Computed values

Task: estimate the r2SCAN+rVV10 result for an antiparallel bilayer of GaSe-type AlTe with its upper layer shifted 5/6 of the cell's long diagonal from AbbA AccA stacking (sites lettered from the bottom, anions in capitals, AbbA BaaB is at 1/3) (remark: not checked against measurements).
Answer: E − E(AbbA BaaB) 48.01 meV per unit cell and vertical distance between the nearest atomic planes of adjacent layers 4.044 Å

Q: What does HSE06-D3(BJ) on r2SCAN+rVV10 geometries give for a bilayer of GaSe-type In2SSe (S-In-In-Se from the bottom) in AbbA CbbC stacking (sites labeled bottom to top, uppercase for anions and lowercase for cations) (remark: not checked against measurements; sensitive to the layer spacing, which this method didn't relax)?
A: The E − E(AbbA BaaB) is -5.70 meV per unit cell.

Q: What does rev-vdW-DF2 give for a bilayer of GaSe-type GaInS2 (S-Ga-In-S from the bottom) on GaSe-type GaInS2 (S-In-Ga-S from the bottom) in AbbA AccA stacking (sites labeled bottom to top, uppercase for anions and lowercase for cations) (remark: not checked against measurements)?
A: The E − E(AbbA BaaB) is 72.08 meV per unit cell and the vertical distance between the nearest atomic planes of adjacent layers is 3.740 Å.

Q: What does optB86b-vdW give for a bilayer of GaSe-type GaInS2 (S-Ga-In-S from the bottom) on GaSe in AbbA CbbC stacking (bottom-up stacking notation, uppercase anions, strained into a commensurate 1×1 cell) (remark: not checked against measurements; sensitive to the choice of valence shells)?
A: The E − E(AbbA BaaB) is -3.87 meV per unit cell and the vertical distance between the nearest atomic planes of adjacent layers is 3.094 Å.